[r²SCAN] Hf4 Mn1 Ru3 (Pmmm, no. 47): average spin moment m_s per Mn site including the moments it induces = 0.10 μB
[r²SCAN] Co1 La1 Mg1 (Cmcm, no. 63): average spin moment m_s per Co site including the moments it induces = 0.88 μB
[r²SCAN] Fe1 Mn1 Zr2 (Fm3̄m, no. 225): average spin moment m_s per Mn site including the moments it induces = 2.76 μB, average spin moment m_s per Fe site including the moments it induces = 2.15 μB
[r²SCAN] Cu1 Fe1 Sc2 (P4/mmm, no. 123): average spin moment m_s per Fe site including the moments it induces = 1.26 μB